Computed values

amorphous In-Ga-Zn oxide (In:Ga:Zn = 1:3:6), Zn atom (neighbours O at 1.97, 2.08 and 2.09 Å; H at 1.56 Å; nearest metal Ga at 2.97 Å; 1.56 Å from the defect) at interstitial H (charge -1; as H on metal; nearest metals Zn at 1.6 Å, Ga at 2.4 Å, Zn at 2.8 Å, Zn at 2.9 Å and Zn at 3.0 Å); r²SCAN (remark: such values missed their lab check; a learned potential made the glass; usually not the lowest form at this charge); ⁶⁷Zn C_Q 27.9 MHz; asymmetry parameter of the nuclear quadrupole interaction 0.80
amorphous indium gallium zinc oxide with an atomic ratio of In:Ga:Zn = 1:1:4, Zn atom (bonded to 4 O and 1 H; to 4 O without the defect; 1.79 Å from the defect) at an O vacancy holding one H (charge -1; as H on metal; the missing O was bonded to 1 In and 3 Zn; nearest metals Ga at 1.5 Å, In at 1.8 Å, Zn at 2.5 Å, Zn at 2.6 Å and Zn at 3.3 Å); LAK on r²SCAN geometries (remark: such values missed their lab check; a learned potential made the glass; metals trap two of the electrons, and in HSE06 such forms are almost never as stable as charge +1); ⁶⁷Zn C_Q 13.7 MHz
amorphous InGaZnO4, Zn atom (bonded to 4 O; to 5 O without the defect; 2.48 Å from the defect) at an O vacancy (charge 0; the missing O was bonded to 1 In and 3 Zn; nearest metals Zn at 1.7 Å, Zn at 1.9 Å, In at 2.0 Å, Zn at 2.5 Å and Ga at 3.5 Å); r²SCAN (remark: such values missed their lab check; a learned potential made the glass; it may ionize in a larger cell); ⁶⁷Zn C_Q 29.0 MHz; asymmetry parameter of the nuclear quadrupole interaction 0.81
amorphous Ga-Zn oxide (Ga:Zn = 1:5), Zn atom (bonded to 4 O at 1.92 to 2.05 Å), defect-free, quenched sample 2; HSE06 on r²SCAN geometries (remark: such values missed their lab check; a learned potential made the glass); ⁶⁷Zn C_Q 22.5 MHz
amorphous oxide of In and Zn in the atomic ratio 1:2, Zn atom (bonded to 4 O; 3.12 Å from the defect) at interstitial H (charge +1; as a hydroxyl; nearest metals Zn at 2.5 Å, In at 2.5 Å, In at 2.7 Å, In at 2.7 Å and In at 2.8 Å); LAK on r²SCAN geometries (remark: such values missed their lab check; a learned potential made the glass); ⁶⁷Zn C_Q 22.0 MHz
amorphous indium gallium zinc oxide with an atomic ratio of In:Ga:Zn = 3:1:1, Zn atom (bonded to 5 O; 3.15 Å from the defect) at an O vacancy (charge 0; the missing O was bonded to 2 In and 2 Zn; nearest metals In at 1.8 Å, Zn at 2.0 Å, Zn at 2.1 Å, In at 2.4 Å and Zn at 3.2 Å); LAK on r²SCAN geometries (remark: such values missed their lab check; a learned potential made the glass); ⁶⁷Zn C_Q -25.5 MHz
amorphous In-Ga-Zn oxide (In:Ga:Zn = 2:1:1), Zn atom (neighbours O at 1.96, 2.00, 2.07 and 2.16 Å; H at 1.72 Å; nearest metal Zn at 2.81 Å; 1.72 Å from the defect) at interstitial H (charge -1; as H on metal; nearest metals Zn at 1.7 Å, Zn at 1.8 Å, In at 2.1 Å, In at 3.1 Å and In at 3.3 Å); r²SCAN (remark: such values missed their lab check; a learned potential made the glass; usually not the lowest form at this charge); ⁶⁷Zn C_Q 16.8 MHz; asymmetry parameter of the nuclear quadrupole interaction 0.54
amorphous In-Zn oxide (In:Zn = 2:1), Zn atom (bonded to 4 O; to 5 O without the defect; 3.92 Å from the defect) at interstitial H (charge -1; as a hydroxyl; nearest metals In at 2.5 Å, In at 2.8 Å, In at 2.8 Å, In at 3.1 Å and In at 3.4 Å); LAK on r²SCAN geometries (remark: such values missed their lab check; a learned potential made the glass; metals trap two of the electrons, and in HSE06 such forms are almost never as stable as charge +1; includes a lasting rearrangement of the glass); ⁶⁷Zn C_Q 26.8 MHz
amorphous indium gallium zinc oxide with an atomic ratio of In:Ga:Zn = 1:1:2, Zn atom (bonded to 4 O; 3.83 Å from the defect) at interstitial H (charge -1; as H on metal; nearest metals Ga at 1.6 Å, Ga at 2.4 Å, In at 2.4 Å, Zn at 2.5 Å and Zn at 3.2 Å); r²SCAN (remark: such values missed their lab check; a learned potential made the glass; usually not the lowest form at this charge); ⁶⁷Zn C_Q 28.0 MHz; asymmetry parameter of the nuclear quadrupole interaction 0.77
amorphous indium gallium zinc oxide with an atomic ratio of In:Ga:Zn = 2:1:3, Zn atom (bonded to 4 O; 2.99 Å from the defect) at an O vacancy holding two H (charge +2; as one H on metal and a hydroxyl; the missing O was bonded to 1 In and 3 Zn; nearest metals Zn at 1.7 Å, Zn at 2.2 Å, Zn at 2.2 Å, In at 2.5 Å and Zn at 3.0 Å); LAK on r²SCAN geometries (remark: such values missed their lab check; a learned potential made the glass; the sign means little, as η is near 1); ⁶⁷Zn C_Q -18.1 MHz
amorphous oxide of In and Zn in the atomic ratio 1:3, Zn atom (bonded to 4 O; 3.78 Å from the defect) at an O vacancy holding one H (charge +1; as H on metal; the missing O was bonded to 1 In and 3 Zn; nearest metals Zn at 2.0 Å, Zn at 2.0 Å, In at 2.4 Å, Zn at 2.4 Å and Zn at 3.2 Å); r²SCAN (remark: such values missed their lab check; a learned potential made the glass); ⁶⁷Zn C_Q -12.5 MHz; asymmetry parameter of the nuclear quadrupole interaction 0.50
amorphous indium gallium zinc oxide with an atomic ratio of In:Ga:Zn = 4:2:3, Zn atom (bonded to 4 O; 2.92 Å from the defect) at an O vacancy holding one H (charge -1; as H on metal; the missing O was bonded to 3 In and 1 Zn; nearest metals In at 1.9 Å, In at 2.2 Å, In at 2.2 Å, In at 2.4 Å and Zn at 2.9 Å); HSE06 on r²SCAN geometries (remark: such values missed their lab check; a learned potential made the glass; it may ionize in a larger cell; metals trap two of the electrons, and in HSE06 such forms are almost never as stable as charge +1); ⁶⁷Zn C_Q 18.0 MHz
amorphous indium gallium zinc oxide with an atomic ratio of In:Ga:Zn = 1:3:2, Zn atom (bonded to 4 O; 2.77 Å from the defect) at an O vacancy holding one H (charge -1; as H on metal; the missing O was bonded to 1 Ga and 3 Zn; nearest metals Ga at 1.6 Å, Zn at 1.6 Å, Ga at 2.0 Å, Ga at 3.2 Å and Ga at 3.3 Å); LAK on r²SCAN geometries (remark: such values missed their lab check; a learned potential made the glass; it may ionize in a larger cell; metals trap two of the electrons, and in HSE06 such forms are almost never as stable as charge +1); ⁶⁷Zn C_Q -22.2 MHz
amorphous In-Zn oxide (In:Zn = 1:5), Zn atom (bonded to 4 O; 3.66 Å from the defect) at interstitial H (charge -1; as a hydroxyl; nearest metals Zn at 2.3 Å, Zn at 2.4 Å, Zn at 2.4 Å, Zn at 2.5 Å and In at 2.8 Å); LAK on r²SCAN geometries (remark: such values missed their lab check; a learned potential made the glass; it may ionize in a larger cell; metals trap two of the electrons, and in HSE06 such forms are almost never as stable as charge +1); ⁶⁷Zn C_Q 28.9 MHz
amorphous indium gallium zinc oxide with an atomic ratio of In:Ga:Zn = 2:1:2, Zn atom (bonded to 4 O at 1.88 to 1.97 Å), pristine, quenched model 2; r²SCAN (remark: such values missed their lab check; a learned potential made the glass); ⁶⁷Zn C_Q -15.8 MHz; asymmetry parameter of the nuclear quadrupole interaction 0.81
amorphous indium gallium zinc oxide with an atomic ratio of In:Ga:Zn = 5:1:6, Zn atom (bonded to 4 O; 3.61 Å from the defect) at an O vacancy (charge +2; the missing O was bonded to 2 In and 2 Zn; nearest metals In at 2.5 Å, Zn at 2.6 Å, Zn at 2.6 Å, Zn at 2.6 Å and In at 2.7 Å); LAK on r²SCAN geometries (remark: such values missed their lab check; a learned potential made the glass); ⁶⁷Zn C_Q -14.0 MHz